{"compound": "NiFe13", "space_group": "#38", "system": "(100) biaxial strain, ε = -0.75%", "method": "GGA-PBEsol", "remark": "doubtful", "density of electronic states g(E) within roughly 0.4 eV on either side of the Fermi level [states/eV per atom]": 1.194, "spin polarization near the Fermi level [%]": 5.35, "maximum site-projected spin moment [Bohr magnetons]": 1.530, "elastic strain energy [meV/atom]": 2.275, "mean in-plane stress (negative in compression) [GPa]": -5.033}
{"compound": "FeRuAu2O8", "space_group": "I-4", "method": "GGA-PBEsol", "density of electronic states g(E) within roughly 0.4 eV on either side of the Fermi level [states/eV per atom]": 0.388, "spin polarization near the Fermi level [%]": 21.77, "maximum site-projected spin moment [Bohr magnetons]": 0.846}
{"compound": "L21 InAg2Gd", "method": "mBEEF", "density of electronic states g(E) within roughly 0.4 eV on either side of the Fermi level [states/eV per atom]": 0.375, "spin polarization near the Fermi level [%]": -23.01, "maximum site-projected spin moment [Bohr magnetons]": 6.951}
{"compound": "Ni3CoTi4", "space_group": "#2", "system": "P-1 ordered phase, 38% dissimilar pairs", "method": "r²SCAN", "density of electronic states g(E) within roughly 0.4 eV on either side of the Fermi level [states/eV per atom]": 0.717, "E − E(Cm order, 50% unlike pairs) [meV/atom]": -2.562}
{"compound": "Cr4Mo2NbZrC4", "space_group": "#107", "system": "under an applied pressure of 2.5 GPa", "method": "HISS", "density of electronic states g(E) within roughly 0.4 eV on either side of the Fermi level [states/eV per atom]": 0.422}
{"compound": "AlNi12P3", "space_group": "#123", "method": "vdW-DF3-opt2", "density of electronic states g(E) within roughly 0.4 eV on either side of the Fermi level [states/eV per atom]": 0.744}
{"compound": "La2AgPtGa4Al8", "space_group": "I4/mmm", "method": "GGA-PBEsol", "density of electronic states g(E) within roughly 0.4 eV on either side of the Fermi level [states/eV per atom]": 0.255}
{"compound": "ordered Hf0.75Ti0.25Fe2", "space_group": "#160", "method": "GGA-PBEsol", "remark": "doubtful", "density of electronic states g(E) within roughly 0.4 eV on either side of the Fermi level [states/eV per atom]": 0.962, "spin polarization near the Fermi level [%]": -11.71, "Hill-averaged shear modulus G_H [GPa]": 85.77, "Hill-averaged Young's modulus [GPa]": 222.8, "elastic modulus C11 [GPa]": 308.3, "elastic modulus C12 [GPa]": 129.0}
{"compound": "NiCr5Nb6", "space_group": "#71", "system": "under uniaxial strain of -3.6% in the [001] direction", "method": "HSE", "density of electronic states g(E) within roughly 0.4 eV on either side of the Fermi level [states/eV per atom]": 0.634, "elastic strain energy [meV/atom]": 8.630, "uniaxial tensile stress (negative in compression) [GPa]": -5.608}
{"compound": "SnCo3Fe2", "space_group": "#164", "method": "GGA-PBEsol", "density of electronic states g(E) within roughly 0.4 eV on either side of the Fermi level [states/eV per atom]": 1.085, "spin polarization near the Fermi level [%]": -66.75, "maximum site-projected spin moment [Bohr magnetons]": 2.840}
{"compound": "ordered ZrS0.5Se1.25Te0.25", "space_group": "#156", "system": "(0001) biaxial strain, ε = +1.5%", "method": "r²SCAN+D3(BJ)", "remark": "doubtful", "density of electronic states g(E) within roughly 0.4 eV on either side of the Fermi level [states/eV per atom]": 0.214}
{"compound": "Nb2CoCa3O9", "space_group": "#164", "method": "GGA-PBEsol", "density of electronic states g(E) within roughly 0.4 eV on either side of the Fermi level [states/eV per atom]": 0.244, "spin polarization near the Fermi level [%]": -64.32, "maximum site-projected spin moment [Bohr magnetons]": 2.567}
{"compound": "Ni9Co2As", "space_group": "#123", "method": "PBEsol+SOC", "density of electronic states g(E) within roughly 0.4 eV on either side of the Fermi level [states/eV per atom]": 1.284, "maximum site-projected spin moment [Bohr magnetons]": 1.698, "largest single-atom μ_orb (magnitude) [Bohr magnetons]": 0.097}
{"compound": "CrAs2", "space_group": "#58", "system": "↑↓↑↓ spin order", "method": "DFT-LDA", "density of electronic states g(E) within roughly 0.4 eV on either side of the Fermi level [states/eV per atom]": 0.780, "maximum site-projected spin moment [Bohr magnetons]": 1.510, "E − E(FM start) [meV per Cr atom]": 57.49}
{"compound": "Cu4La3Ge4", "space_group": "#217", "method": "MS1", "density of electronic states g(E) within roughly 0.4 eV on either side of the Fermi level [states/eV per atom]": 0.510}
{"compound": "Co8Mn3FeGa4", "space_group": "Pm-3m", "method": "GGA-PBEsol", "density of electronic states g(E) within roughly 0.4 eV on either side of the Fermi level [states/eV per atom]": 0.616, "spin polarization near the Fermi level [%]": 48.65, "Hill-averaged shear modulus G_H [GPa]": 94.73, "Hill-averaged Young's modulus [GPa]": 248.4, "elastic modulus C11 [GPa]": 277.5, "elastic modulus C12 [GPa]": 190.4}